First-principles data

Within r2SCAN+D3(BJ), a two-dimensional structure of 4H-gallium(II) selenide (2L) is found to have an average distance from each atom to its closest neighbor of 2.446 Å, a vertical distance between the top and bottom atoms of 12.82 Å and an average layer-to-layer distance of 8.062 Å.

trigonal InGa4AlP6 (indium gallium aluminum phosphide) [P3m1] was studied in r2SCAN, where its cell length a equals 3.895 Å and its lattice parameter c equals 19.32 Å.

trigonal Al2 As3 Ga1 In3 Sb3 [P31m] was studied in PET-OMat-S (machine-learned potential), where its cell volume per atom equals 30 Å^3/atom.

Within PET-OMat-S (machine-learned potential), monoclinic C3 Hf1 N3 Nb2 Zr3 [Pm] is found to have a cell volume per atom of 12 Å^3/atom.